| compound | case | method | result |
|---|---|---|---|
| H2 S2 Sr1 | nanosheet, two layers, parallel, H over S | PBEsol+D3(BJ) | calculated minimum direct energy gap 3.783 eV |
| GeP | sheet, two layers, turned 180°, P over Ge | HSE06+D3 | calculated minimum direct energy gap 2.506 eV; interlayer binding energy Eb of the two sheets 0.209 J m-2 |
| NiO2 | sheet, two layers, parallel, O over Ni | HISS | calculated minimum direct energy gap 3.683 eV |
| Mg2Ga2S5 | sheet, two layers, turned 180°, S over S | HSE06+D3 | calculated minimum direct energy gap 2.488 eV; interlayer binding energy Eb of the two sheets 0.146 J m-2 |